[SCAN+rVV10] orthorhombic AsTe [No. 63] (remark: doubtful: it includes the strain energy of another functional's geometry): formation energy from the elements = 0.17 eV/atom
[DFT-r2SCAN] orthorhombic Zn3Hg2MgTe6 [No. 25]: computed E_g = 0.92 eV
[DFT-r2SCAN] monoclinic BiAlO3 [No. 12] (remark: doubtful: two programs disagree under PBEsol): hole effective mass (harmonic mean over directions) = 1.772 mₑ
[DFT-PBEsol] monoclinic BiSrO3, ε_biax = +1.5% in the (010) plane: optical absorption threshold at 10 per micron = 1.071 eV, reflectance R at λ = 589 nm = 14.78 %, index of refraction at 589 nm = 2.196, imaginary refractive index (589 nm) = 0.305, index of refraction at 193 nm = 1.686, imaginary refractive index (193 nm) = 1.452
[DFT-HSE06] Cd5Zn2Se7 [R3m], +1.5% biaxial strain in the (0001) plane: computed E_g = 1.55 eV
[DFT-r2SCAN] Ti2CrPt [Ama2] (remark: not the ground state; doubtful): net magnetization = 0.32 μB/atom
[PET-MAD-S 1.6 (machine-learned potential)] tetragonal SnCs2Cl5Br [No. 107], fixed Cs2GeCl5Br cell: C44 = 10.67 GPa, Poisson's ratio (Hill) = 0.286, longitudinal sound velocity v_l (polycrystalline) = 2.541 km/s, polycrystalline transverse sound velocity = 1.390 km/s, Debye temperature (elastic) = 146.4 K
[DFT (LDA)] tetragonal In3N2As [No. 119]: average volume per atom = 18.9 A^3/atom